According to r²SCAN+U+rVV10, I5MnW [C2221] has a ΔE_f of -0.4 eV atom⁻¹.